Formula & Case & Theory & Remark & Result \\
\hline
gaseous SbH2(NH2) & name: amidodihydridoantimony & binary-encounter-Bethe (BEB) theory on G0W0 levels//ωB97X-D3(BJ) & not checked against measurements & electron-impact ionization rate coefficient (Maxwellian electrons, kT = 2 eV) 3.7e-16 m³/s; electron-impact ionization rate coefficient (Maxwellian electrons, kT = 3 eV) 2.7e-15 m³/s; electron-impact ionization rate coefficient (Maxwellian electrons, kT = 5 eV) 1.5e-14 m³/s; electron-impact ionization rate coefficient (Maxwellian electrons, kT = 10 eV) 7.1e-14 m³/s \\
gaseous CH2Cl2 & name: dichloromethane & binary-encounter-Bethe (BEB) theory on G0W0 levels//ωB97X-D3(BJ) & not checked against measurements & electron-impact ionization rate coefficient (Maxwellian electrons, kT = 2 eV) 1.6e-16 m³/s; electron-impact ionization rate coefficient (Maxwellian electrons, kT = 3 eV) 1.6e-15 m³/s; electron-impact ionization rate coefficient (Maxwellian electrons, kT = 5 eV) 1.2e-14 m³/s; electron-impact ionization rate coefficient (Maxwellian electrons, kT = 10 eV) 6.4e-14 m³/s \\
gaseous As(NH2)(OtBu)2 & name: aminobis(tert-butoxy)arsine & binary-encounter-Bethe (BEB) theory on Hartree-Fock orbitals with an ωB97M-V threshold & not checked against measurements & electron-impact ionization rate coefficient (Maxwellian electrons, kT = 2 eV) 4.8e-16 m³/s; electron-impact ionization rate coefficient (Maxwellian electrons, kT = 3 eV) 4.2e-15 m³/s; electron-impact ionization rate coefficient (Maxwellian electrons, kT = 5 eV) 3.1e-14 m³/s; electron-impact ionization rate coefficient (Maxwellian electrons, kT = 10 eV) 1.8e-13 m³/s \\
gaseous Ru(MeCp) & name: (methylcyclopentadienyl)ruthenium & binary-encounter-Bethe (BEB) theory on G0W0 levels//ωB97X-D3(BJ) & not checked against measurements & electron-impact ionization rate coefficient (Maxwellian electrons, kT = 2 eV) 3.3e-15 m³/s; electron-impact ionization rate coefficient (Maxwellian electrons, kT = 3 eV) 1.4e-14 m³/s; electron-impact ionization rate coefficient (Maxwellian electrons, kT = 5 eV) 5.9e-14 m³/s; electron-impact ionization rate coefficient (Maxwellian electrons, kT = 10 eV) 2.2e-13 m³/s \\
gaseous SiF3Br & name: bromotrifluorosilane & binary-encounter-Bethe (BEB) theory on G0W0 levels//ωB97X-D3(BJ) & not checked against measurements & electron-impact ionization rate coefficient (Maxwellian electrons, kT = 2 eV) 7.8e-17 m³/s; electron-impact ionization rate coefficient (Maxwellian electrons, kT = 3 eV) 8.9e-16 m³/s; electron-impact ionization rate coefficient (Maxwellian electrons, kT = 5 eV) 7.6e-15 m³/s; electron-impact ionization rate coefficient (Maxwellian electrons, kT = 10 eV) 4.9e-14 m³/s \\
gaseous YH(OiPr)2 & name: hydridodiisopropoxoyttrium & binary-encounter-Bethe (BEB) theory on G0W0 levels//ωB97X-D3(BJ) & not checked against measurements & electron-impact ionization rate coefficient (Maxwellian electrons, kT = 2 eV) 7.9e-16 m³/s; electron-impact ionization rate coefficient (Maxwellian electrons, kT = 3 eV) 6e-15 m³/s; electron-impact ionization rate coefficient (Maxwellian electrons, kT = 5 eV) 3.7e-14 m³/s; electron-impact ionization rate coefficient (Maxwellian electrons, kT = 10 eV) 1.9e-13 m³/s \\
gaseous Hf(CH2tBu)Cl3 & name: trichloro(neopentyl)hafnium & binary-encounter-Bethe (BEB) theory on G0W0 levels//ωB97X-D3(BJ) & not checked against measurements & electron-impact ionization rate coefficient (Maxwellian electrons, kT = 2 eV) 5e-16 m³/s; electron-impact ionization rate coefficient (Maxwellian electrons, kT = 3 eV) 4.9e-15 m³/s; electron-impact ionization rate coefficient (Maxwellian electrons, kT = 5 eV) 3.6e-14 m³/s; electron-impact ionization rate coefficient (Maxwellian electrons, kT = 10 eV) 2e-13 m³/s \\
gaseous POBr2 & name: dibromooxophosphorus & binary-encounter-Bethe (BEB) theory on G0W0 levels//ωB97X-D3(BJ) & not checked against measurements & electron-impact ionization rate coefficient (Maxwellian electrons, kT = 2 eV) 2.8e-16 m³/s; electron-impact ionization rate coefficient (Maxwellian electrons, kT = 3 eV) 2.5e-15 m³/s; electron-impact ionization rate coefficient (Maxwellian electrons, kT = 5 eV) 1.7e-14 m³/s; electron-impact ionization rate coefficient (Maxwellian electrons, kT = 10 eV) 9e-14 m³/s \\
gaseous Ga(SH)3 & name: tris(sulfanyl)gallium & binary-encounter-Bethe (BEB) theory on G0W0 levels//ωB97X-D3(BJ) & not checked against measurements & electron-impact ionization rate coefficient (Maxwellian electrons, kT = 2 eV) 5.2e-16 m³/s; electron-impact ionization rate coefficient (Maxwellian electrons, kT = 3 eV) 4.2e-15 m³/s; electron-impact ionization rate coefficient (Maxwellian electrons, kT = 5 eV) 2.6e-14 m³/s; electron-impact ionization rate coefficient (Maxwellian electrons, kT = 10 eV) 1.2e-13 m³/s \\
gaseous Co(CO)(NO)(N2) & name: carbonyl(dinitrogen)(nitrosyl)cobalt & binary-encounter-Bethe (BEB) theory on Hartree-Fock orbitals with an ωB97M-V threshold & not checked against measurements; its ionization threshold is unsure; spin-contaminated & electron-impact ionization rate coefficient (Maxwellian electrons, kT = 2 eV) 4e-16 m³/s; electron-impact ionization rate coefficient (Maxwellian electrons, kT = 3 eV) 2.2e-15 m³/s; electron-impact ionization rate coefficient (Maxwellian electrons, kT = 5 eV) 1.2e-14 m³/s \\
gaseous CF2ClBr & name: bromochlorodifluoromethane & binary-encounter-Bethe (BEB) theory on G0W0 levels//ωB97X-D3(BJ) & not checked against measurements & electron-impact ionization rate coefficient (Maxwellian electrons, kT = 2 eV) 1.4e-16 m³/s; electron-impact ionization rate coefficient (Maxwellian electrons, kT = 3 eV) 1.5e-15 m³/s; electron-impact ionization rate coefficient (Maxwellian electrons, kT = 5 eV) 1.1e-14 m³/s; electron-impact ionization rate coefficient (Maxwellian electrons, kT = 10 eV) 6.5e-14 m³/s \\
gaseous Sn(vinyl)2 & name: divinyltin & binary-encounter-Bethe (BEB) theory on G0W0 levels//ωB97X-D3(BJ) & not checked against measurements & electron-impact ionization rate coefficient (Maxwellian electrons, kT = 2 eV) 8.8e-16 m³/s; electron-impact ionization rate coefficient (Maxwellian electrons, kT = 3 eV) 5.6e-15 m³/s; electron-impact ionization rate coefficient (Maxwellian electrons, kT = 5 eV) 2.9e-14 m³/s; electron-impact ionization rate coefficient (Maxwellian electrons, kT = 10 eV) 1.3e-13 m³/s \\
gaseous GeH3Et & name: ethylgermane & binary-encounter-Bethe (BEB) theory on G0W0 levels//ωB97X-D3(BJ) & not checked against measurements & electron-impact ionization rate coefficient (Maxwellian electrons, kT = 2 eV) 2.1e-16 m³/s; electron-impact ionization rate coefficient (Maxwellian electrons, kT = 3 eV) 2e-15 m³/s; electron-impact ionization rate coefficient (Maxwellian electrons, kT = 5 eV) 1.4e-14 m³/s; electron-impact ionization rate coefficient (Maxwellian electrons, kT = 10 eV) 7.8e-14 m³/s \\
gaseous SiF3(SH) & name: trifluoro(sulfanyl)silane & binary-encounter-Bethe (BEB) theory on G0W0 levels//ωB97X-D3(BJ) & not checked against measurements & electron-impact ionization rate coefficient (Maxwellian electrons, kT = 2 eV) 8.7e-17 m³/s; electron-impact ionization rate coefficient (Maxwellian electrons, kT = 3 eV) 9.1e-16 m³/s; electron-impact ionization rate coefficient (Maxwellian electrons, kT = 5 eV) 7.5e-15 m³/s; electron-impact ionization rate coefficient (Maxwellian electrons, kT = 10 eV) 4.8e-14 m³/s \\
gaseous AlF2(NH2) & name: amidodifluoroaluminium & binary-encounter-Bethe (BEB) theory on G0W0 levels//ωB97X-D3(BJ) & not checked against measurements & electron-impact ionization rate coefficient (Maxwellian electrons, kT = 2 eV) 7.3e-17 m³/s; electron-impact ionization rate coefficient (Maxwellian electrons, kT = 3 eV) 7.5e-16 m³/s; electron-impact ionization rate coefficient (Maxwellian electrons, kT = 5 eV) 6.1e-15 m³/s; electron-impact ionization rate coefficient (Maxwellian electrons, kT = 10 eV) 3.9e-14 m³/s \\
gaseous SiEtCl & name: chloro(ethyl)silicon & binary-encounter-Bethe (BEB) theory on G0W0 levels//ωB97X-D3(BJ) & not checked against measurements & electron-impact ionization rate coefficient (Maxwellian electrons, kT = 2 eV) 4.4e-16 m³/s; electron-impact ionization rate coefficient (Maxwellian electrons, kT = 3 eV) 3.3e-15 m³/s; electron-impact ionization rate coefficient (Maxwellian electrons, kT = 5 eV) 2e-14 m³/s; electron-impact ionization rate coefficient (Maxwellian electrons, kT = 10 eV) 1e-13 m³/s \\